First-principles data

palladium silicide (Pd2Si) in No. 189, 0.2 at% Pd above stoichiometry by PBEsol + dilute-defect thermodynamics (remark: the same calculation in r2SCAN missed its lab check on diffusion in compounds; a lower path may exist; may depend on the cell's size; the crystal distorts easily, so it may depend on the cell) => effective activation energy for divacancy-mediated diffusion in the basal plane at 300 °C (formation + migration) 2.95 eV